compound & system & functional & remark & result \\
\hline
reaction Cu(dmap)2* + H* → Cu(dmap)* + Hdmap* on Cu(111) & Hdmap: 1-dimethylamino-2-propanol, dmap: 1-dimethylamino-2-propoxide & rev-vdW-DF2 & this method missed its lab check; the saddle is only one stage's, and another may be higher; DFT didn't follow the whole path & energy barrier measured from the isolated adsorbed reactants 0.75 eV \\
isolated neutral V–Ga atom pair & energies in the center-of-mass system, classical scattering by the repulsive branch of the lowest state identified & scalar-relativistic MP2 & not checked against measurements; less sure, as one determinant describes the pair poorly; far from CCSD(T), as second order isn't enough & momentum-transfer cross section at 100 eV 3.57 Å²; momentum-transfer cross section at 300 eV 2.15 Å²; momentum-transfer cross section at 1000 eV 1.09 Å²; momentum-transfer cross section at 3000 eV 0.564 Å² \\
gas-phase DI process e⁻ + CoF(CO)$_2$ → 2e⁻ + CoF(CO)⁺ + CO & - & PBE0-D3(BJ)//ωB97X-D3(BJ) & not checked against measurements & thermodynamic threshold (T = 0 K) 9.78 eV \\
non-crystalline Ga-Zn oxide of metal composition Ga:Zn = 1:1 & O atom (neighbours Zn at 1.89 Å (which has 3 O), Ga at 1.92 Å (4 O), Zn at 2.07 Å (4 O); 2.4 Å from the defect) at an O vacancy (charge +1; the missing O was bonded to 1 Ga and 2 Zn; nearest metals Zn at 1.7 Å, Ga at 1.9 Å, Zn at 2.1 Å, Ga at 3.1 Å and Ga at 3.4 Å) & HSE06 on r²SCAN geometries & a learned potential made the glass; this form is never the stable one in HSE06 & s contribution to the local spin moment in the PAW sphere 0.005 electrons; p component of the local spin magnetization in the PAW sphere 0.035 electrons \\
In-Ga-Zn oxide (amorphous, 1:1:2 metal atomic ratio) & O atom (bonded to 1 In, 1 Ga and 2 Zn; 3.21 Å from the defect) at an O vacancy (charge +2; the missing O was bonded to 2 In and 2 Zn; nearest metals In at 2.0 Å, Zn at 2.4 Å, In at 2.5 Å, Zn at 3.2 Å and Zn at 3.3 Å) & r²SCAN & such values missed their lab check; a learned potential made the glass; includes a lasting rearrangement of the glass & ¹⁷O NMR quadrupolar coupling parameter C_Q -2.24 MHz; quadrupolar asymmetry parameter η$_Q$ 0.52 \\
β-ZrF4(-111) & reaction Zr* + 4 F* + Sn(acac)2(g) → Zr vacancy + ZrF3(acac)(g) + SnF(acac)(g) at a top Zr atom (originally bonded to 6 F), 1.80 nm² cell & r²SCAN+rVV10 & this method missed its lab check on which materials etch & energy of the overall reaction per atom removed 2.29 eV \\
surface reaction CH$_2$CHCH* → CH$_2$CHC* + H* on the Si-terminated PtSi(011) surface (axes b < a < c) & - & rev-vdW-DF2 & this method missed its lab check & activation energy from the adsorbed reactant 2.17 eV \\
α-cristobalite SiO$_2$(101) surface with a coverage of 4.9 F/nm² & etch step (*O)2SiF2 + CF4(g) → (*O)SiF3 + *OCF3 (CF4 breaking the Si-O back bond; once the site has reacted with 1 HF), simulation box with 1.63 nm² in-plane area & r²SCAN+rVV10 & charges from the smooth valence density & total Bader charge Q of the gas-derived atoms in the TS structure -0.05 e; q$_{Bader}$ summed over the atoms from the gas (adsorbed product state) -0.27 e \\